Computed values

crystal; symmetry; case; functional; remark; result
dissociation of AlH(CH3)2* into AlH(CH3)* and CH3* on the Al/Ir-terminated IrAl(110) surface precovered with 15.6 Ir atoms per nm²; -; slab cell with a surface area of 1.02 nm²; RPBE//rev-vdW-DF2; "a bond is so stretched that an adsorbate may be little more than its pieces; a pose with a barely broken bond is lower; an adsorbed state may be short-lived; it may split as it lands; further bonds break past the saddle"; reaction barrier measured from the adsorbed reactant 0.45 eV
amorphous gallium-zinc oxide (1:2 Ga:Zn); -; "O atom (neighbours Zn at 1.93 Å (which has 4 O), Zn at 1.97 Å (4 O), Zn at 2.14 Å (5 O), Zn at 2.24 Å (4 O); 2.74 Å from the defect) at interstitial H (charge -1; as H on metal; nearest metals Zn at 1.6 Å, Zn at 1.7 Å, Zn at 2.3 Å, Zn at 2.5 Å and Ga at 2.9 Å)"; HSE06 ΔSCF on r2SCAN geometries; "not checked against measurements; a learned potential made the glass; usually not the lowest form at this charge; without the cell's charged background, about 0.2 eV higher per unit of positive charge"; oxygen 1s core-level binding energy minus its mean value in the film without defects -1.07 eV
alpha-Al2O3; -; substitutional rhenium impurity at the aluminum site, charge +1, spin 3/2, about C3 symmetry, nucleus: Al with 6 O at 1.85 to 1.98 Å, 3.53 Å from the atom with the most spin, mean of 3 alike; r2SCAN on HSE06 geometries; -; ∫(ρ↑ − ρ↓) dV over the atom's Voronoi cell 0.004 electrons
amorphous SiO2 with 4.1 OH per nm²; -; "band of the Si-O stretch of OH bonded to Si (mixed with the Si-O stretch of O bonded to Hf and Si; one mode per cell) at the reacting site before the step O-H* + (O)2HfCl2* → (O)3HfCl* + HCl (earlier: HfCl4 binds at O-H and loses Cl as HCl, then the grafted group loses Cl as HCl to another O-H), 1.5 nm² cell"; r2SCAN+rVV10; one small patch, and a learned potential made the glass; "average interatomic distance in the bonds that stretch 1.602 angstrom; Cartesian harmonic force constant k coupling the two atoms along their bond 30.9 eV/Å²; contribution of the assigned motion to the band 55 %"
the reactant complex of the gas-phase protolysis BCl2NH2 + NH3 → BCl(NH2)2 + HCl; -; singlet; ωB97X-D3(BJ); -; "entropy minus the summed entropies of the isolated reactants, all at 1 bar and 298 K -144.0 J/(mol K); Hirshfeld charge of the first reactant fragment -0.40 e"
reactant complex of the gas-phase protolysis WHCp2(OH) + H2O → WCp2(OH)2 + H2; -; calculated as a singlet; ωB97X-D3(BJ); -; "internuclear distance R(H–H) of the bond created by the reaction 4.01 angstrom; H–H Mayer bond order (bond formed in the reaction) 0.00"
Al silicate Al-O scission by H2PO4⁻ (Al(OH)2(H2O)-OSi(OH)3 cluster, aqueous phase); -; +3 explicit H₂O, c(etchant) = 1 mol/L, metal first coordinates the entering group, alternative to the most favorable path found; ωB97M-V/SMD//B3LYP-D4; "this method missed its lab check; the metal has fewer neighbors than in many solids, so may react far more easily than its film; the metal may hold too few waters; ωB97M-V's barriers on metals are below measured ones; forms with a further bridge, which can be much lower, were left out"; Δ‡G at 25 °C (greatest increase from the reactants or any preceding local minimum) 43.1 kJ/mol
α-AlF3(01-12) at its sixfold site; -; reaction AlBr* + F* + SiBr4(g) → AlBr2* + SiFBr3(g) at a top Al atom (originally bonded to 6 F), 1.92 nm² cell; RPBE//r2SCAN+rVV10; "not checked against measurements; a state may be metastable"; ΔE_uptake of the ligand 0.77 eV
hydroxylated (0001) surface of hexagonal La2O3 with 10.0 OH groups per nm²; -; "surface O atom (bonded to 3 La; 1.0 Å below the adsorbate-free surface's top heavy atom) beside the adsorbed product of the step O-H* + ZnEt2 → O-ZnEt* + C2H6, adsorbate coverage of 0.83 per nm²"; r2SCAN on r2SCAN+rVV10 geometries; "one of several forms of this termination; the surface is metastable, as it has a lower form; the product may have lower forms"; Bader charge on O in the ground state -1.35 e
a-InGaZnO4 (cooling rate 3 K/ps); -; "H atom (neighbours Ga at 1.52 Å (which has 3 O), Zn at 2.18 Å (4 O); nearest O at 2.04 and 2.60 Å) at an O vacancy with one H 3.7 Å away (charge -1; as H on metal; the missing O was bonded to 1 In, 1 Ga and 2 Zn; the metals nearest to the vacant site are Ga at 1.2 Å, Ga at 1.7 Å, Ga at 2.8 Å, Zn at 3.0 Å and In at 3.3 Å)"; DFT (r2SCAN); "such values missed their lab check, which had only other elements; a learned potential made the glass; it may ionize in a larger cell; metals trap two of the electrons, and in HSE06 such forms are almost never as stable as charge +1"; "NQCC C_Q for ²H 0.079 MHz; electric field gradient asymmetry parameter 0.12"
parallel GaSe-type AlSe/HfSe2 heterobilayer (AlSe on top) in AbC/BccB stacking; -; stacking order: bottom → top, anions: uppercase, in-plane lattices: strained to match; rev-vdW-DF2; not checked against measurements; "valence band maximum with respect to the top-surface vacuum level -5.665 eV; CBM vs. vacuum (top surface) -5.139 eV"
gaseous IrCp(CO)(NCMe); -; name: (acetonitrile)(carbonyl)(cyclopentadienyl)iridium; B2GP-PLYP-D3(BJ)//ωB97X-D3(BJ); "not checked against measurements; the ion may have a lower form"; AEA 0.49 eV
regular Si-N bond near the nitrided SiO2/4H-SiC interface on the polar faces; -; 1.2 Å into the 4H-SiC from interface 2, the C face, (000-1), of 4H-SiC against nitrided SiO2, total charge 0, reaction: Si-N + H2 → Si-H + H-N; hybrid DFT (HSE06); "one path at one site in one model; not checked against measurements"; "forward activation energy 1.74 eV; reverse activation energy 0.77 eV; reaction energy (negative = exothermic) 0.97 eV"
monoclinic (P21/c) ZrO2 with Sr on 3.12% of the cation sites and Nb on 6.25% of the cation sites; -; stress-free, one quasi-random Zr29Nb2SrO64 cell; DFT (LDA); not checked against measurements; direction-averaged optical permittivity 5.39
RuAl; Pm-3m; kink in the step along [1-11] on the (110) surface, unreconstructed, from the vicinal (6 5 -2) surface with kinks 8.6 Å apart and terraces 8.0 Å wide, the sort of kink that has 0.5 more Al atoms than the crystal and its terraces would have, for the Ru atom with 11 neighbours within 3.09 Å; DFT-PBEsol; -; "outward relaxation perpendicular to the vicinal surface relative to the bulk-terminated position 0.07 angstrom; average bond length change relative to bulk 0.2 %; centre of the occupied d band (εd − EF) -1.97 eV"
orthorhombic ZrSi2; Cmcm; freestanding (010) thin film (t = 2.48 nm), slab of 16 atomic layers cleaved to leave Si 2.14 Å above the underlying Zr plane on each face; DFT (r2SCAN); this method missed its lab check on elements' work functions; electron work function 5.38 eV
the gas-phase oxidative addition Ir(acac)(CO)2 + GeH4 → IrH(GeH3)(acac)(CO)2; -; acac: acetylacetonate; ωB97M-V//ωB97X-D3(BJ); this method missed its lab check on activation energies; ΔH‡ (298 K, singlet path, vs. separated reactants) 64.3 kJ/mol
La/Ta co-substituted Pca2₁ Hf0.5Zr0.5O2 (La on 6.25% of cation sites, Ta on 6.25% of cation sites); -; biaxially strained (-2%) (001) film, single Hf14Zr14La2Ta2O64 SQS, coherent polarization reversal, O-crossing path through Pbcm (cation planes traversed); r2SCAN+rVV10; -; "anion switching displacement relative to the cations (mean) 0.709 angstrom; average dynamical charge per anion along the switching path -1.97 e"
the reaction SiCl2CH3* → SiClCH3* + Cl* on Si/Ti-terminated Ti5Si3(0001); -; -; optB88-vdW//rev-vdW-DF2; "not checked against measurements; the program warned about an electronic state"; surface reaction energy ΔE, each adsorbate in its own cell -1.18 eV
wurtzite GaN; -; complex of a substitutional arsenic impurity at the nitrogen site and a substitutional manganese impurity at the gallium site, charge 0, spin 2, about C3v symmetry, nucleus: Mn with 3 N at 1.99 to 2.00 Å and 1 As at 2.31 Å, part of the defect and with the most spin; r2SCAN on HSE06 geometries; "transition-metal guests' couplings missed their lab check; the orbital term is left out, and may be large"; "isotropic ⁵⁵Mn HFC a_iso -55.2 MHz; ⁵⁵Mn dipolar HFC constant (A∥ − A_iso)/2 -25.1 MHz"
Sn(NMe2)4 adsorbed on hydroxylated rutile SnO2(110), with 4.7 terminal OH and 4.7 bridging OH per nm²; -; coverage 0.78 per nm², intact; r2SCAN+rVV10; at best metastable, as a reacted form is lower in r2SCAN+rVV10; "shortest donor-H-to-acceptor distance in O-H···N hydrogen bonds from the surface 1.78 angstrom; largest adsorption-induced change in Sn-N bond length 0.035 angstrom; largest adsorption-induced change in C-N bond length 0.018 angstrom"
zinc-blende GaP; F-43m; substitutional chromium impurity at the gallium site, charge 0, spin 3/2, about C3v symmetry, nucleus: P with 4 Ga at 2.36 to 2.37 Å, 5.93 Å from the atom with the most spin, mean of 6 alike; r2SCAN on HSE06 geometries; the isotropic part lacks core polarization; "³¹P Fermi contact hyperfine constant -2.39 MHz; anisotropic part of the ³¹P hyperfine tensor, (A∥ − a_iso)/2 -1.36 MHz"
Rh(CH2CHCH2)(CO)2 on Al/Rh-terminated RhAl(110) with 4.0 preadsorbed Al(CH3) per nm²; -; slab cell with a surface area of 1.01 nm²; rev-vdW-DF2; an adsorbed state may be short-lived; "shortest adsorbate-to-substrate Rh–Al bond distance 2.56 angstrom; nearest-neighbor distance from adsorbate Rh to surface Rh 2.79 angstrom; shortest adsorbate-to-substrate C–Rh bond distance 1.95 angstrom; r_max(Rh–C), adsorbate-internal bonds 2.19 angstrom; d_C–C of the adsorbed species 1.41 angstrom; internal C-O bond length of the adsorbate 1.19 angstrom"
an O vacancy near the interface of amorphous La2O3 on amorphous HfO2; -; 3.2 Å into the amorphous HfO2 from interface 2, at a site bonded to 3 Hf, Fermi level at the VBM of amorphous La2O3, against O2 molecules; HISS; "one site in one model; not checked against measurements"; "formation energy of the +1 charge state 2.63 eV; formation energy of the 0 charge state 6.59 eV; formation energy of the -1 charge state 11.17 eV; formation energy of the -2 charge state 16.08 eV"
amorphous Si3N4 with NH2 and NH surface densities of 4.3 and 4.3 nm⁻²; -; etch step (*N)2(*NH)Si(NH2) + HF(g) + NH3(g) → (*N)(*NH)SiF(NH2) + *NH + NH3(g) (HF breaking the Si-N back bond (to *N), with NH3 as the proton's relay), reacting Si initially has N nearest neighbors at 1.71, 1.71, 1.81 and 1.85 Å and loses its bond to the one at 1.81 Å, 1.16 nm² cell; r2SCAN+rVV10; "not checked against measurements; a proton is already shared or passed in the adsorbed state; one patch of a glass that a learned potential made; one site of one small amorphous model; the surface is metastable, as it has a lower form"; co-adsorption energy of the two reactant molecules (negative if bound) -1.64 eV
amorphous In-Ga-Zn oxide (In:Ga:Zn = 10:1:1); -; "O atom (of a hydroxyl; neighbours Zn at 2.09 Å (which has 5 O), In at 2.20 Å (6 O), In at 2.29 Å (5 O); H at 0.969 Å; 0.97 Å from the defect) at interstitial H (charge -1; as a hydroxyl; nearest metals Zn at 2.5 Å, In at 2.6 Å, In at 2.8 Å, In at 2.9 Å and In at 3.3 Å)"; HSE06 ΔSCF on r2SCAN geometries; "a learned potential made the glass; it may ionize in a larger cell; metals trap two of the electrons, and in HSE06 such forms are almost never as stable as charge +1; without the cell's charged background, about 0.2 eV higher per unit of positive charge"; oxygen 1s core-level binding energy minus its mean value in the film without defects 1.40 eV
amorphous indium-zinc oxide (2:1 In:Zn); -; "In atom (bonded to 5 O; 3.95 Å from the defect) at an O vacancy holding one H (charge +1; as H on metal; the missing O was bonded to 3 In and 1 Zn; nearest metals Zn at 2.0 Å, In at 2.1 Å, In at 2.2 Å, In at 2.8 Å and In at 3.5 Å)"; HSE06 on r2SCAN geometries; "such values missed their lab check, which had only other elements; a learned potential made the glass"; ¹¹⁵In nuclear quadrupole coupling constant (C_Q) 190 MHz
orthorhombic RhSi; Pnma; zirconium diffusing by the vacancy mechanism, Rh-site species + V_Rh pair, cell setting with b < a < c; DFT (r2SCAN); -; "Bader charge on Zr at the saddle point 1.56 e; local magnetic moment on Zr in the transition state 0 Bohr magnetons; relaxation volume at the saddle point 8.8 Å3; minimum Zr-Si distance at the transition state 2.57 angstrom; minimum Zr-Rh distance at the transition state 2.78 angstrom"
elementary step CH3CH2I* + * → C2H5* + I* on Pt(111); -; -; optB88-vdW//rev-vdW-DF2; not checked against measurements; surface reaction energy ΔE, each adsorbate in its own cell -1.17 eV
amorphous In-Ga-Zn oxide (In:Ga:Zn = 5:1:3); -; "O atom (bonded to 3 In and 1 Zn; 3.83 Å from the defect) at interstitial H (charge +1; as a hydroxyl; nearest metals Zn at 2.4 Å, Zn at 2.5 Å, Zn at 2.5 Å, In at 2.6 Å and In at 2.7 Å)"; HSE06 on r2SCAN geometries; "such values missed their lab check; a learned potential made the glass; the structure isn't a minimum in HSE06; includes a lasting rearrangement of the glass"; ¹⁷O quadrupole coupling C_Q (eQV_zz/h) 1.18 MHz
the aqueous oxidation of the Si-Sn bond of SiH2(OH)-SnH3 (a cluster model of SiGeSn) by HO2⁻; -; 3 further explicit waters, etchant at 1 mol/L, multistep oxidation; ωB97M-V/SMD//B3LYP-D4; this method missed its lab check; "gas-phase electronic component of the free-energy barrier at 25 °C 10.9 kJ/mol; continuum solvation contribution to ΔG‡ at 25 °C 12.3 kJ/mol; contribution of the zero-point energy change to the free energy of activation at 25 °C 1.9 kJ/mol; thermal enthalpy contribution to the Gibbs free energy of activation at 25 °C -4.0 kJ/mol; −TΔS contribution to ΔG‡ at 25 °C 10.6 kJ/mol"
wet chemical oxidation of the Si-Si bond in silicon (cluster model Si(OH)3-SiH2F) by aqueous HO2⁻; -; multistep oxidation in 1 M etchant with 3 extra explicit solvent waters; LC-ωPBE-D3(BJ)/SMD//B3LYP-D4; this method missed its lab check; "Δ‡G at 25 °C (greatest increase from the reactants or any preceding local minimum) 49.5 kJ/mol; base-10 logarithm of the per-bond Eyring rate in s⁻¹ at 25 °C and an etchant concentration of 1 mol L⁻¹ 4.1"